DFT results

In2PSb (space group P3m1), neutral Sb-on-In antisite (next to 1 P and 3 Sb), 36-atom cell | r2SCAN (remark: doubtful) | net μ_spin per cell 0.248 μB | largest local spin magnetic moment μ_spin 0.059 μB
orthorhombic ordered W₀.₂₅Mo₀.₇₅S₂ (space group #25), substitutional Sc on the Mo site (Sc_Mo) (site 2 of 3), 1 in 6 | PBE+D3(BJ) | substitution energy E_sub 0.7 eV